First-principles data

Formula & Symmetry & Method & Result \\
\hline
La2TiVN5 & Cmc21 & r2SCAN & C44 74.1 GPa; C55 54.3 GPa; C66 82.1 GPa \\
moganite-type AlPO4 & P2/c & r2SCAN & C46 -1.8 GPa \\
Ba2CaBi2 & Cmc21 & r2SCAN+rVV10 & C11 53.0 GPa; C12 20.9 GPa; C13 21.0 GPa; C22 42.9 GPa; C23 19.0 GPa; C33 26.7 GPa \\
Rh2Ge & Pnma & r2SCAN & C11 247 GPa; C12 173 GPa; C13 187 GPa; C22 341 GPa; C23 195 GPa; C33 336 GPa \\
Ag2HgGeS4 & Pc & r2SCAN & C11 93.6 GPa; C12 46.1 GPa; C13 41.8 GPa; C22 77.5 GPa; C23 47.0 GPa; C33 73.0 GPa \\
CHF2KO4S2 & P21/c & r2SCAN+rVV10 & C11 49.6 GPa; C12 11.8 GPa; C13 20.2 GPa; C22 34.3 GPa; C23 12.5 GPa; C33 34.6 GPa \\
V6Si5 & Ibam & r2SCAN & C11 343 GPa; C12 118 GPa; C13 78.5 GPa; C22 379 GPa; C23 64.1 GPa; C33 364 GPa \\
FePdP6 & C2/m & r2SCAN & C46 -0.1 GPa \\
YAgW2O8 & C2/m & r2SCAN & C11 166 GPa; C12 75.8 GPa; C13 87.5 GPa; C22 173 GPa; C23 92.9 GPa; C33 193 GPa \\
PuGe2 & I41/amd & r2SCAN & C11 110 GPa; C12 48.6 GPa; C13 48.2 GPa; C33 93.9 GPa; C44 24.4 GPa; C66 57.5 GPa \\
MgZr5Ru4 & P4/mmm & r2SCAN & C11 300 GPa; C12 90.2 GPa; C13 91.7 GPa; C33 146 GPa; C44 67.0 GPa; C66 65.8 GPa \\
YCo2Zn3 & Imma & r2SCAN & C44 59.0 GPa; C55 56.8 GPa; C66 46.3 GPa \\
TaNbIr2Ge2 & Pm & r2SCAN & C11 335 GPa; C12 128 GPa; C13 169 GPa; C22 335 GPa; C23 169 GPa; C33 294 GPa \\
Hf2IrPd & C2/m & r2SCAN & C11 278 GPa; C12 148 GPa; C13 148 GPa; C22 160 GPa; C23 145 GPa; C33 262 GPa \\
Zr4BN2 & Cmcm & r2SCAN & C44 110 GPa; C55 114 GPa; C66 147 GPa \\
Ti3SnC & Cmcm & r2SCAN & C11 277 GPa; C12 87.4 GPa; C13 83.8 GPa; C22 167 GPa; C23 107 GPa; C33 296 GPa \\